Computed values

crystal	system	functional	remark	Ru 3d binding energy shift with respect to the same atom without the defect [eV]
amorphous SiO2 sandwiched between Ru(0001) electrodes with 1.1 additional O atoms/nm²	Ru atom (bonded to 1 O at 1.93 Å and 9 Ru at 2.55 to 2.77 Å; bonded to the added O; 4.1 Å into the electrode from the electrode's other outer plane) at interstitial O (3.5 Å into the electrode from the electrode's outer plane) in a stack	LAK ΔSCF on r²SCAN geometries	atoms' shifts narrowly missed their lab check; one small model of the interface	0.23